Computed values

BaSiH6 (space group R-3m) / r2SCAN / average Bader volume of Ba 25.4 Å³ / average Bader volume of Si 4.6 Å³ / average Bader volume of H 9.9 Å³
Ir2MgNi (space group C2/m, no. 12) / r2SCAN / magnitude of the Ni quadrupole coupling constant 6.08 MHz / highest-frequency Ni NQR line 3.15 MHz
BBa2PPd6 (space group R-3m, no. 166) / r2SCAN / ρλ figure of merit along the worst transport axis 41.5 ×10⁻¹⁶ Ω m²
Sc2MgHg (space group Fm-3m) / r2SCAN / D(EF) with spin-orbit interaction 0.74 per eV per atom
ordered Ba0.25Ca0.75Pd2 (space group P3m1, no. 156) / r2SCAN / electric field gradient Vzz at Ba 1.10 ×10²¹ V/m² / electric field gradient asymmetry η at the barium nucleus 0.00 / magnitude of the Ba quadrupole coupling constant 6.30 MHz / highest-frequency Ba NQR line 3.15 MHz
MgAl6O10 (space group Cm) / r2SCAN / 3p orbital population per Al atom (occupied states) 0.7 / centre of gravity of the occupied Al 3p states with respect to the top of the valence band -5.95 eV / 2p orbital population per O atom (occupied states) 5.2 / centre of gravity of the occupied O 2p states with respect to the top of the valence band -4.90 eV
BaO4Te (space group Pbcn, no. 60) / HSE06 / calculated direct gap Eg^dir 4.22 eV / calculated SOC-corrected band gap 4.22 eV / calculated direct gap Eg,dir with spin-orbit coupling included 4.22 eV
GaMgTm (space group P-62m, no. 189) / r2SCAN / mean Bader charge on thulium atoms 1.40 e / mean Bader charge on magnesium atoms 1.42 e / mean Bader charge on gallium atoms -2.81 e
BrClHSc (space group P6_3mc, no. 186) / r2SCAN+rVV10 / effective mass of conduction electrons within the a–b plane 3.1 m_0 / electron effective mass along c 1.4 m_0
AlGeSm (space group I4_1md, no. 109) / r2SCAN / reflectance at 450 nm 45 % / reflectance at 550 nm 52 % / reflectance at 633 nm 53 % / reflectance at 650 nm 53 %
AsCr2Se (space group P-6m2, no. 187) / r2SCAN / ρλ figure of merit along the worst transport axis 41.7 ×10⁻¹⁶ Ω m² / degree of spin polarization of the current 100 %
monoclinic Ca2Nb2O7 / r2SCAN / average Bader volume of Ca 11.7 Å³ / average Bader volume of Nb 9.2 Å³ / average Bader volume of O 14.0 Å³
Ac2CaNTl (space group P4/mmm, no. 123) / r2SCAN+rVV10 / dNN(Ca–N) 2.48 Å / dNN(Ac–N) 2.67 Å / dNN(Ac–Tl) 3.64 Å
SrRuRhB2 (space group I-4m2), 99Ru Mössbauer spectrum / r2SCAN / Ru Mössbauer isomer shift with respect to ruthenium metal -0.16 mm/s / Ru quadrupole coupling constant 0.99 mm/s / electric field gradient Vzz at Ru 12.8 ×10²¹ V/m² / electric field gradient asymmetry η at the ruthenium nucleus 0.00
PdRhSr2Zn (space group Imm2, no. 44) / r2SCAN / bulk modulus 60 GPa
CoRh2Zn (space group P4/mmm, no. 123) / r2SCAN / L* 83 / CIE a* 1 / yellowness (b*) 0.00 / chroma (C*ab) 1
Ba2Te4Zr (space group P2_1/m, no. 11) / r2SCAN+rVV10 shifted to the HSE06 gap / long-wavelength refractive index 2.62 / high-frequency relative permittivity 6.86 / refractive index n (λ = 589 nm) 3.08 / long-wavelength birefringence 0.036 / birefringence at 589 nm 0.262 / direct absorption onset at α = 1 μm⁻¹ 2.13 eV
Cs2O5Rb4Zn2 (space group C2/m, no. 12) / HSE06 / calculated direct gap Eg^dir 3.09 eV / calculated SOC-corrected band gap 2.99 eV
Al2CoMn (space group I4/mmm, no. 139) / r2SCAN / shear modulus of elasticity 84.0 GPa / elastic modulus (E) 210 GPa / Poisson coefficient 0.25 / mass density 5.56 g/cm^3 / K 139 GPa / elastic anisotropy (universal index) 2.3
KNiPS4 (space group P4_2/mnm, no. 136) / r2SCAN+rVV10 / hydrostatic pressure coefficient of the energy gap -26.2 meV/GPa / calculated volumetric deformation potential of the energy gap 0.50 eV / calculated logarithmic volume derivative of the minimum direct bandgap 0.62 eV / K 18.9 GPa
AsBaNi2Sb (space group I4mm, no. 107) / r2SCAN / electric field gradient Vzz at Ba -3.44 ×10²¹ V/m² / electric field gradient asymmetry η at the barium nucleus 0.00 / magnitude of the Ba quadrupole coupling constant 19.6 MHz / highest-frequency Ba NQR line 9.82 MHz / electric field gradient Vzz at Ni 0.88 ×10²¹ V/m² / electric field gradient asymmetry η at the nickel nucleus 0.28
C14H12BrNO4 (space group C2, no. 5) / r2SCAN+rVV10 / conduction-band effective mass 13.00 m_0
Bi2Cl7Li (space group P-1, no. 2) / r2SCAN+rVV10 / electron effective mass at 18° from [10−1] 0.56 m_0 / conduction-band effective mass at 16° to the b direction 1.1 m_0 / electron effective mass at 18° from [101] 2.1 m_0
C10H4ClNO2S2 (space group Pnma, no. 62) / r2SCAN+rVV10 shifted to the HSE06 gap / calculated energy difference ΔE (absorption onset minus band gap) 0.28 eV / direct absorption onset at α = 10 μm⁻¹ 2.21 eV / direct optical absorption coefficient α at λ = 589 nm 5.8 per μm / ideal solar cell efficiency for a 0.5 μm thick absorber with direct absorption only 19.7 %
Ag2HgSeBr2 (space group Cmc21) / r2SCAN+rVV10 / mean atomic volume 26.5 Å^3/atom
BCaGa2Ni2 (space group P4/mmm, no. 123) / r2SCAN / partial DOS of Ca 3d states at EF per eV and Ca atom 0.29 / partial DOS of Ni 3d states at EF per eV and Ni atom 0.39 / partial DOS of Ga 4s states at EF per eV and Ga atom 0.036 / partial DOS of Ga 4p states at EF per eV and Ga atom 0.29 / partial DOS of B 2p states at EF per eV and B atom 0.19
Ca2Na2NpO6 (space group C2/m, no. 12) / r2SCAN / calculated bandgap energy 2.22 eV
C26H20Eu2N4O18 (space group P-1) / r2SCAN+rVV10 / elastic modulus c24 6.4 GPa / elastic modulus c25 -1.4 GPa / elastic modulus c26 -11.2 GPa / elastic modulus c34 0.7 GPa / elastic modulus c35 -4.8 GPa / elastic modulus c36 -1.0 GPa
AsBi12O20 (space group I23, no. 197) / r2SCAN / ωp 1.43 eV / vF,rms 2.64 ×10⁵ m/s / product of electrical resistivity ρ and carrier mean free path λ 67.2 ×10⁻¹⁶ Ω m²
CsBiSnBr6 (space group P312) / r2SCAN+rVV10 / centre of gravity of the occupied Sn 5s states with respect to the top of the valence band -4.68 eV / 5p orbital population per Sn atom (occupied states) 1.4 / 4p orbital population per Br atom (occupied states) 5.4 / centre of gravity of the occupied Br 4p states with respect to the top of the valence band -2.06 eV
Ba6Cu11F34 (space group P-1, no. 2) / r2SCAN+U / average Bader volume of Ba 23.1 Å³ / average Bader volume of Cu 8.9 Å³ / average Bader volume of F 13.3 Å³
AgC3N3Rb2S3 (space group P2_1/c, no. 14) / r2SCAN / heat of formation -0.29 eV per atom